rhombohedral AlAu3GdBe6 (R-3c) by PBE+U => heat of formation -0.14 eV per atom
orthorhombic Rb2KCs3Cl3Br3 (Cmm2), +3.6% equibiaxial strain in (010) by GGA-PBE => calculated minimum direct band gap 4.054 eV
tetragonal SnHf2SiO8 (I-4m2), +1.5% equibiaxial strain in (001) by LAK => mean atomic volume 12.3 Å^3/atom
monoclinic ordered WSe1.75S0.25 (Cm), [001], [010] shear strain component = +2.25% by PET-OMat-S+D3(BJ) (machine-learned potential) => elastic strain energy 2.356 meV/atom, shear stress component 1.711 GPa